Simulation summary

r2SCAN gives a Ga-site vacancy close to the interface of SiO2 on the polar GaN faces (3.3-Å depth in GaN relative to interface 1, (0001) (Ga-polar) GaN face adjoining SiO2, bonded to 4 N atoms) (remark: one site in one model; not converged with the cell's size; the same calculation in HSE06 missed its lab check) a (-1/-2) charge transition level above the VBM of GaN of 1.16 eV and a (-2/-3) charge transition level above the VBM of GaN of 1.68 eV.